First-principles data

PtAg3 [C2/m] / PBEsol / calculated band gap E_g 0.00 eV